When Cl at an Al site of the [001] Σ5 (310) symmetric tilt grain boundary in θ-CuAl2 (solute on the Al site 1.3 Å away from the interface plane, boundary area of 0.91 nm² per solute atom) is calculated with r2SCAN (remark: not checked against measurements; the solute relaxes over 1 Å off that site), the segregation energy from substitutional solution in the CuAl2 bulk (negative when the solute is bound) is 0.02 eV.